At the PBEsol on HSE06 geometries level, Zn on Ga's site next to interstitial H in zinc-blende GaP (F-43m) (charge -1, spin 1/2, about Cs symmetry, nucleus: P with 4 Ga at 2.36 to 2.38 Å, 2.38 Å from the atom with the most spin) (remark: this charge is never the stable one) shows an integrated spin magnetization in the atom's Voronoi volume of 0.053 electrons.